First-principles data

r2SCAN, of the electrons alone, at long wavelengths run on chalcopyrite MgSiN2 (I-42d) finished: birefringence = 0.065, index of refraction = 2.038
r2SCAN, of the electrons alone, at long wavelengths run on AlN (Pmn2₁) finished: birefringence = 0.045, index of refraction = 2.040 [lab value: AlN (P63mc): refractive index = 2.15 (infrared)]